{"compound": "TiIrF5", "space_group": "I-4", "method": "r²SCAN+U", "density [g/cm^3]": 5.12, "energy above the lowest-energy combination of other phases [meV atom⁻¹]": 156}
{"compound": "V3CoNi2Si3", "space_group": "Pnma", "system": "(101) surface", "method": "r²SCAN", "vacuum work function [eV]": 4.2}